the aqueous cleavage of the Ti-N bond of Ti(OH)3-NH2 (a cluster model of the oxidised surface of a nitride of Ti) by HO2⁻ (keeping its O-O bond), 3 further explicit waters, etchant at 1 mol/L, a path on which the metal first binds the new group by PBE0-D3(BJ)/SMD//B3LYP-D4 (remark: this method missed its lab check; includes the metal's uptake of water; the metal may hold too few waters) → ΔG of the reactant complex vs. separated reactants (25 °C) -39.6 kJ mol⁻¹, Gibbs free energy of the first transition state (Ti-O bond formation) relative to the separated reactants at 25 °C 2.1 kJ mol⁻¹, Gibbs free energy of the intermediate (bond intact, new non-water ligand on the metal) relative to the separated reactants at 25 °C -44.3 kJ mol⁻¹, ΔG‡(TS2) with respect to the separated reactants for Ti–N bond scission at 25 °C -24.3 kJ mol⁻¹, free energy of the product complex with respect to the isolated reactants at 25 °C -68.5 kJ mol⁻¹
InGaZnO$_4$ (amorphous, low density, 4.75 g/cm³), Ga atom (bonded to 5 O; to 4 O without the defect; 3.38 Å from the defect) at interstitial H (charge -1; as H on metal; nearest metals In at 1.7 Å, Zn at 3.2 Å, Ga at 3.4 Å, Ga at 3.7 Å and Zn at 3.8 Å) by LAK on r2SCAN geometries (remark: such values missed their lab check; a learned potential made the glass; usually not the lowest form at this charge) → ⁷¹Ga C_Q 30.2 MHz
amorphous 1:4:1 indium-gallium-zinc oxide, O atom (bonded to 2 Ga and 1 Zn; 3.92 Å from the defect) at interstitial H (charge -1; as a hydroxyl; nearest metals Ga at 2.4 Å, Ga at 2.4 Å, Ga at 2.4 Å, Ga at 2.5 Å and Ga at 2.8 Å) by LAK on r2SCAN geometries (remark: such values missed their lab check; a learned potential made the glass; it may ionize in a larger cell; metals trap two of the electrons, and in HSE06 such forms are almost never as stable as charge +1) → C_Q (e²qQ/h) of ¹⁷O 4.37 MHz
β-Si$_3$N$_4$, Mg on the Si site ($\mathrm{Mg_{Si}}$), charge -1, spin 1/2, about Cs symmetry, nucleus: Si with 4 N at 1.73 to 1.74 Å, 3.34 Å from the atom with the most spin, mean of 4 alike by PBEsol on HSE06 geometries (remark: the isotropic part lacks core polarization) → Fermi-contact hyperfine coupling a for silicon-29 3.63 MHz, anisotropic HF interaction constant b for ²⁹Si (defined by A∥ = a + 2b) -0.44 MHz
a free-standing (111) film of 8 cation layers cut from polar orthorhombic (Pca21) HfO2, polar axis c, with 4 H2O taken up on each face and 1 × (H⁺ taken off on the positive face and H⁺ added on the negative face) per 45 Å² cell by r2SCAN+rVV10 (remark: not checked against measurements; the lowest empty level may be a vacuum state; some molecules are loosely bound and turn easily; sensitive to the arrangement of H; the k-mesh can miss a band edge) → electron affinity (positive polarization face) 1.68 eV, electron affinity χ of the negatively poled surface 0.49 eV, calculated band gap (counting any surface states) 4.48 eV
gas-phase dissociation TiF4(PH3)⁺ (in loosely held pieces) → TiF3(PH3)⁺ + F by ωB97M-V//ωB97X-D3(BJ) (remark: not checked against measurements) → ΔE$_{diss}$(0 K) 3.15 eV
surface reaction RhF$_5$* → RhF$_4$* + F* on the Si-terminated MnP-type RhSi(011) surface (axes b < a < c) by harmonic transition-state theory on RPBE//rev-vdW-DF2 (remark: the saddle is mainly another motion than the bond's breaking; further bonds break past the saddle) → log10 of the forward rate constant in s⁻¹ at 200 °C 11.6, log10 of the forward rate constant in s⁻¹ at 300 °C 11.7, log10 of the forward rate constant in s⁻¹ at 400 °C 11.8, log10 of the backward rate constant in site⁻¹ s⁻¹ at 300 °C and unit coverages -7.8
OH-terminated wz-CoO(0001), 5.7 bridge-bonded OH per nm², a model for cobalt's native oxide, acetic acid adsorbed, 1.40 nm² periodic slab model by optB88-vdW//r2SCAN+rVV10 (remark: not checked against measurements; this method nearly closes the oxide's gap) → molecular adsorption energy, E(surface + molecule) − E(surface) − E(molecule) -0.78 eV
dimer-reconstructed Si(100)-(2×1) surface with each dimer atom capped by one H, etch step (*Si)2(*SiH)SiCl + Cl2(g) → (*Si)2SiCl2 + *SiHCl (Cl2 breaking the Si-Si dimer bond), in-plane supercell area: 1.18 nm2 by HSE06-D3(BJ)//r2SCAN+rVV10 with a CCSD(T) cluster correction (remark: not checked against measurements) → reactant adsorption energy before reaction (negative means binding) -0.29 eV, reaction energy from the separated reactants to the product -3.46 eV
silanol-terminated α-cristobalite SiO$_2$(101) (4.9 single silanols/nm²) with 2.5 OH/nm² replaced by F, reaction OH(surface) + 1/2 F2(g) → F(surface) + 1/2 O2(g) + 1/2 H2(g), in-plane supercell area: 1.63 nm2 by RPBE//r2SCAN+rVV10 (remark: not checked against measurements) → mean energy change of the reaction on going from zero to this coverage -0.75 eV
amorphous 4:1:1 indium-gallium-zinc oxide, Ga atom (bonded to 4 O; 3.29 Å from the defect) at interstitial H (charge -1; as H on metal; nearest metals In at 1.8 Å, In at 1.9 Å, Zn at 3.1 Å, In at 3.3 Å and Ga at 3.3 Å) by r2SCAN (remark: such values missed their lab check; a learned potential made the glass; usually not the lowest form at this charge) → ⁷¹Ga C_Q -11.1 MHz, η (EFG) 0.41
wurtzite AlN with Zn on 33.3% of the cation sites and Ta on 16.7% of the cation sites, stress-free, one quasi-random Al24Zn16Ta8N48 cell by LDA (remark: linear only in small strains) → open-circuit longitudinal sound velocity along the c axis 6.58 km s⁻¹
N_O in amorphous In-Ga-Zn-O (In:Ga:Zn = 1:3:2), at the oxygen site bound to gallium at 1.86 and 1.89 Å and to indium at 2.19 Å before defect formation by r2SCAN (remark: a learned potential made the glass; not checked against measurements, and a related check on crystals missed; a single hole may be bound too weakly; one site in one model; includes a lasting rearrangement of the glass) → effective two-electron correlation energy (U_eff) -0.58 eV
As–La pair (neutral atoms, isolated), lowest state found, head-on (180° c.m. scattering), c.m. energies by scalar-relativistic LDA (remark: not checked against measurements) → r$_{min}$ at 1 eV 1.880 Å, r$_{min}$ at 3 eV 1.820 Å, r$_{min}$ at 10 eV 1.675 Å, r$_{min}$ at 30 eV 1.469 Å, r$_{min}$ at 100 eV 1.183 Å, r$_{min}$ at 300 eV 0.917 Å
the gas-phase ligand exchange ScCl3 + SiH2I2 → ScCl2I + SiH2ClI by r2SCAN-D4//ωB97X-D3(BJ) (remark: not checked against measurements) → activation enthalpy at 298 K relative to the separated reactants on the singlet surface 7.9 kJ mol⁻¹
amorphous Ga-Zn mixed oxide with a molar Ga-to-Zn ratio of 1:5, Zn atom (bonded to 4 O at 1.95 to 2.06 Å) (the lower in coupling of 2 such), pristine structure from quench run 2 by LAK on r2SCAN geometries (remark: such values missed their lab check; a learned potential made the glass) → ⁶⁷Zn quadrupolar coupling constant C_Q -20.3 MHz
AsH3 adsorbed on Ru(0001), with a full layer of H in fcc hollows, coverage 0.99 per nm², intact by rev-vdW-DF2 (remark: not checked against measurements) → ΔE$_{ads}$ (negative means binding) -0.18 eV
RuSi [Pm-3m], S trapped at a vacancy of Si, S next to 8 Ru and 5 Si by r2SCAN (remark: rough, from a coarse k-mesh) → trace of the relaxation volume tensor 3.5 Å³
Ru$_7$Sc$_4$Ge$_6$ [Im$\bar{3}$m], structure optimized with r2SCAN by HSE06 + Boltzmann transport with a constant mean free path (remark: not checked against measurements) → transverse orbital magnetoresistance Δρ/ρ at Bλ = 100 T nm (averaged over three axes) 4.4 %, transverse orbital magnetoresistance Δρ/ρ at Bλ = 1000 T nm (averaged over three axes) 88 %, orbital magnetoresistance with field parallel to current (average of three axes, B times mean free path = 100 T nm) 2.6 %, orbital magnetoresistance with field parallel to current (average of three axes, B times mean free path = 1000 T nm) 23 %
reaction Ni(CH3CH(CH2)CH3)(tmeda)Cl* → Ni(CH3C(CH2)CH3)(tmeda)Cl* + H* on Al/Ni-terminated NiAl(110), tmeda: tetramethylethylenediamine by harmonic transition-state theory on rev-vdW-DF2 (remark: this method missed its lab check on barriers) → log10 of the forward rate constant in s⁻¹ at 200 °C 1.9, log10 of the forward rate constant in s⁻¹ at 300 °C 3.9, log10 of the forward rate constant in s⁻¹ at 400 °C 5.4, log10 of the backward rate constant in site⁻¹ s⁻¹ at 300 °C and unit coverages 3.8
surface-bound F atom on a slab of Al$_3$Sc(111) with Al and Sc in the top layer, least strongly bound atom of the F adlayer (4.6 nm⁻², 4 per cell), lowest-energy site, other adatoms remaining on the surface by rev-vdW-DF2 → maximum displacement d$_{max}$ of any host atom in response to all F in the supercell 0.41 Å, host-lattice strain energy per cell due to all F atoms 0.95 eV
Pd at the Cu(111)/3C-SiC(111) coincidence interface with Si-terminated SiC, substituting for Cu 1.0 Å from the interface plane, one solute atom per 0.72 nm², matched at 13:9 surface cells, rotated by 13.9°, SiC strained by -1.4% and -1.4% by r2SCAN (remark: not checked against measurements; an idealized interface, with no sites tried inside the SiC) → segregation energy from substitutional solution in bulk copper (negative when the solute is bound) -0.23 eV
the aqueous half-reaction [CrF4(H2O)2]⁻ + e⁻ ⇌ [CrF4(H2O)]²⁻ + H2O by r2SCAN-D4/SMD//B3LYP-D4 with 12 explicit outer waters (remark: the method's mean absolute error on like measurements is 0.30 V) → standard half-cell reduction potential versus SHE -1.47 V
the gas-phase reaction V(NMe2)4 + H2O → V(NMe2)3(OH) + HNMe2 by transition-state theory on PBE0-D3(BJ) (remark: not checked against measurements; the barrier from the reactants' complex may be much higher) → log10 of the reaction frequency per molecule (s⁻¹) in 100 Pa of co-reactant at 200 °C 0.5, log10 of the reaction frequency per molecule (s⁻¹) in 100 Pa of co-reactant at 300 °C 0.9, log10 of the reaction frequency per molecule (s⁻¹) in 100 Pa of co-reactant at 400 °C 1.2
NiSi(010) (clean surface, Pnma indexing, b = shortest axis), surface Si atom (bonded to 4 Ni and Si, and to N of the adsorbate; level with the adsorbate-free surface's top heavy atom) beside intact adsorbed HNMe2, surface concentration Γ = 0.89 nm⁻² by r2SCAN on r2SCAN+rVV10 geometries (remark: the thin slab distorts; the surface is metastable, as it has a lower form) → Bader atomic charge q(Si) in the electronic ground state 0.74 e, final-state partial charge on Si from Bader analysis, including the charge of the core hole -0.01 e
cubic ZnTe, Ge on the Te site ($\mathrm{Ge_{Te}}$) by HSE06 (remark: spin-orbit coupling matters here, and is left out) → E(+/0) - E$_{VBM}$ 0.32 eV, E$_{CBM}$ - E(+/0) 2.00 eV, E(0/-) - E$_{VBM}$ 0.60 eV, E$_{CBM}$ - E(0/-) 1.72 eV, E(-/2-) - E$_{VBM}$ 1.21 eV, E$_{CBM}$ - E(-/2-) 1.11 eV
wurtzite Al$_{0.75}$Sc$_{0.25}$N alloyed with Ca and Zr at 2.08% and 2.08% of the cation sites, respectively, zero stress, one Al$_{34}$Sc$_{12}$ZrCaN$_{48}$ special quasirandom structure (SQS) by PBEsol (remark: the same calculation in r2SCAN+rVV10 missed its lab check) → k$_t$^2 17.8 %
F_i in a-In$_2$O$_3$, site where it relaxes to a fluoride ion in charge state -1, F coordinated to two In atoms at 2.22 and 2.24 Å, E$_F$ at the CBM, relative to ½F$_2$ by HISS (remark: a learned potential made the glass; not checked against measurements; one site in one model) → energy required to form the defect in charge state -1 -3.08 eV
dissociation of adsorbed CH$_3$CH$_2$CH$_2$C into adsorbed CH$_3$CH$_2$CHC and H on the Al/Ir-terminated IrAl(110) surface by r2SCAN+rVV10//rev-vdW-DF2 (remark: the same calculation in rev-vdW-DF2 missed its lab check) → barrier height from the adsorbed reactant to the transition state 0.66 eV
isolated slab with 6 metal-atom layers built from bulk P21/c Hf$_{0.5}$Zr$_{0.5}$O$_2$ in the (100) orientation, alternating planes of hafnium and zirconium, subjected to a biaxial strain of -1.5%, pristine surfaces by one-shot HSE06 on r2SCAN+rVV10 orbitals and geometries (remark: this method missed its lab check; the k-mesh can miss a band edge) → ionisation energy from the bulk band edge (mean of both faces) 8.52 eV
Fe–Au pair (neutral atoms, isolated), lowest state found, head-on (180° c.m. scattering), c.m. energies by scalar-relativistic ωB97M-V (remark: not checked against measurements) → r$_{min}$ at 1 eV 1.907 Å, r$_{min}$ at 3 eV 1.800 Å, r$_{min}$ at 10 eV 1.607 Å, r$_{min}$ at 30 eV 1.376 Å, r$_{min}$ at 100 eV 1.100 Å, r$_{min}$ at 300 eV 0.869 Å
non-crystalline Ga$_2$O$_3$, O atom (bonded to 3 Ga; 2.51 Å from the defect) at an O vacancy holding two H (charge 0; as two H on metals; the missing O was bonded to 3 Ga; nearest metals Ga at 1.6 Å, Ga at 1.8 Å, Ga at 2.7 Å, Ga at 2.8 Å and Ga at 3.4 Å) by r2SCAN (remark: not checked against measurements; a learned potential made the glass; with the core hole its sign may differ) → initial-state oxygen 1s core-electron binding energy minus its mean value in the film without defects 0.43 eV, initial-state O 1s core-level binding energy shift relative to the same atom in the defect-free structure 0.09 eV